Simulation summary

V4CrMo4 [C2/m] by r2SCAN meta-GGA => volume 14 Å³/atom
LaBiO2Se [P21/m] by SevenNet-l3i5 (machine-learned potential) => shear modulus (Hill average) 23.80 GPa, Young's modulus (Hill average) 64.07 GPa, Poisson's ratio (Hill average) 0.346, longitudinal speed of sound in a polycrystal 3.774 km/s, transverse speed of sound in a polycrystal 1.831 km/s, elastic Debye temperature 220.4 K
B2 OsSi, neutral missing Os atom, 32 atoms per supercell by DFT (PBEsol) => density of states within about 0.4 eV of the Fermi level 0.262 states/eV per atom
Cs2GeCl5Br [I4mm], (100) slab, 7.3 Å thick film by r2SCAN meta-GGA => electron affinity 4.5 eV
BaRhPdSb2 [P4/nmm] by r2SCAN+D3(BJ)+SOC => computed band gap 0.0 eV
AmOBr [P4/nmm], neutral Am vacancy, 24-atom cell by r2SCAN meta-GGA (remark: doubtful) => density of states within about 0.4 eV of the Fermi level 0.742 states/eV per atom, spin polarisation near the Fermi level 100 %
CsAgSnCl6 [P312] by DFT (PBEsol) => bulk modulus 14 GPa
ordered In0.5Ga0.5P0.25Sb0.75 [Cm], neutral antisite P on the Sb sublattice (site 6 of 6), vs. pure elements, 48 atoms/cell by DFT (PBEsol) => formation energy -0.1 eV